First-principles data

Within r2SCAN + T-matrix and Boltzmann transport, Mg on C's site in 3C-SiC (F-43m) (neutral, Mg relaxed off the site, like an interstitial beside a vacancy) (remark: this method missed its lab check; may not be converged in the phonon mesh) is found to have a κph (T = 300 K, n_def = 1 × 10¹⁷ cm⁻³) of 502 W/m·K, a κL at 300 K with 1 × 10¹⁸ defects/cm³ of 479 W/m·K, a lattice thermal conductivity at 300 K for a defect concentration of 1 × 10¹⁹ cm⁻³ of 363 W/m·K and a lattice thermal conductivity (LTC) with 1 × 10^20 defects/cm^3 at T = 300 K of 186 W/m·K.
Interstitial Mg in α-Ga2O3 (R-3c) (charge +2, no free-carrier scattering, 1e20 defects/cm³) was studied in r2SCAN + T-matrix and Boltzmann transport (remark: this method missed its lab check on dopants that give free carriers; the defect's scattering is probably a little low), where its κL (⊥ c, 300 K) equals 13.2 W/m·K and its c-axis lattice thermal conductivity κL at 300 K equals 14.0 W/m·K.